Calculated properties

Q: What does GLLB-SC give for vacancy-ordered double perovskite Rb2SnBr6 in Fm-3m (+0.5% biaxial strain in the (110) plane)?
A: The effective mass of electrons is 0.48 mₑ.

Q: What does PBEsol give for SnGe7S2Se6 in Pm, monoclinic (ε_biax = +1.6% in the (001) plane)?
A: The effective mass of electrons is 0.27 mₑ.